Computed values

Calculations on ordered Ta<sub>0.25</sub>Nb<sub>0.75</sub>B in Cm with DFT-r2SCAN yield a formation energy of -0.86 eV per atom.
Calculations on SnPtSe4 in Imma with PET-OMAD-S (machine-learned potential) (remark: without LO-TO splitting) yield a highest zone-center phonon frequency of 225 cm⁻¹.
Calculations on AlBN<sub>2</sub> in Pm with HSE03 yield a calculated band gap of 2.39 eV.
With PET-OMAD-S+D3(BJ) (machine-learned potential), we obtain for ordered CuIn<sub>0.5</sub>Al<sub>0.5</sub>Te<sub>2</sub> in I-42m a volume of 27.3 Å³ per atom.
Calculations on AgGaSiSe4 in I-4 with RS-DDH yield a calculated band gap of 2.61 eV. Measurements on AgGaSiSe4 (orthorhombic) find a band gap of 2.42 eV (100 K).
With TASK, we obtain for ordered CaZr<sub>0.5</sub>Ti<sub>0.5</sub>N<sub>2</sub> in P4mm (remark: doubtful) a mean electron effective mass of 0.39 electron masses.
With DFT-r2SCAN, we obtain for GeO<sub>2</sub> in Pna2<sub>1</sub> a bulk modulus of 22 GPa. Experimentally, GeO2 (rutile, P42/mnm) has a bulk modulus of 258 GPa (K' assumed 7).
With DFT-PBEsol, we obtain for AuAg<sub>2</sub>Sn in I-4m2 a lowest optical phonon at the zone centre (negative if imaginary) of 80.02 cm⁻¹, a resistivity from phonons at 300 K (in the basal plane) of 9.075 μΩ cm, a resistivity from phonons at 300 K (along c) of 14.54 μΩ cm, an electron-phonon coupling constant λ of 0.326 and an electrons' mean free path at 300 K of 14.53 nm.
Calculations on ordered CdSe<sub>0.25</sub>Te<sub>0.75</sub> in P4/mmm with DFT-PBEsol yield a density of states within about 0.2 eV of the Fermi level of 0.419 states/eV per atom.
With rigid-ion Morse (force field), we obtain for MgZn<sub>2</sub>O<sub>3</sub> in P3m1 (at p = 20 GPa) a volume of 10.6 Å³ per atom.
With PET-OMat-S (machine-learned potential), we obtain for Al<sub>2</sub>Se<sub>2</sub>Te in I4<sub>1</sub>md a volume of 29.8 Å³ per atom.
Calculations on InGa<sub>3</sub>AsBi<sub>3</sub> in Amm2 ((001)-plane biaxial strain: -0.5%) with DFT-PBEsol yield a volume of 30.6 Å³ per atom.
Calculations on TaRu<sub>3</sub>Al<sub>2</sub> in P4/mmm with DFT-PBEsol yield a formation energy of -0.65 eV per atom.
With DFT-PBEsol, we obtain for Au2HgSiTe4 in I-42m a bulk modulus of 55 GPa.
Calculations on CdCN<sub>2</sub> in R-3m (+0.75% [1-100] uniaxial strain) with HSE06@PBE yield a calculated smallest direct gap of 3.572 eV.
Calculations on ordered CdGeP<sub>0.5</sub>As<sub>1.5</sub> in C2 with DFT-HSE06 yield a formation energy of -0.16 eV per atom.